Computed values

Cr4AlB6 MAB phase, point defect Ge_{Al}, 1 in 4; MS0 (remark: doubtful: it includes the strain energy of another functional's geometry); substitution energy 1.41 eV
monoclinic Ta4MoS3Se7 (Cm), point defect N_{S} (site 1 of 3), 1 in 9; rVV10 (remark: doubtful: the cell isn't fully relaxed); substitution energy 1.61 eV